When a Ga dangling bond (backed by three As) with added H near the interface of HfO2 on GaAs(110) (0.9 Å into the GaAs from interface 2, the lower (110) face of GaAs against HfO2) is calculated with r2SCAN (remark: one site in one model; a lower structure may be missing; not checked against measurements), the binding energy (positive if bound) relative to interstitial H 6.4 Å into the GaAs (Fermi level at the VBM of GaAs) is 0.96 eV, the binding energy (positive if bound) relative to interstitial H 6.4 Å into the GaAs (Fermi level at mid-gap of GaAs) is 1.81 eV and the binding energy (positive if bound) relative to interstitial H 6.4 Å into the GaAs (Fermi level at the CBM of GaAs) is 1.98 eV. When the etch step (*O)2SiF2 + H2O(g) + H2O(g) → (*O)SiF2(OH) + *OH + H2O(g) (H2O breaking the Si-O back bond, with a second H2O as the proton's relay; once the site has reacted with 1 HF) on amorphous SiO2 surface bearing 4.1 OH per square nanometer (at the Si that starts bonded to F at 1.57, F at 1.58, O at 1.60 and O at 1.61 Å, whose 1.61 Å bond breaks, 1.45 nm² cell) is calculated with rev-vdW-DF2//r2SCAN+rVV10 (remark: not checked against measurements; one patch of a glass that a learned potential made; one site of one small amorphous model; the surface is metastable, as it has a lower form), the coadsorption energy E_coads of both reactant molecules (negative = bound) is -1.39 eV and the relative energy of the separated products (separated reactants = 0) is -0.53 eV.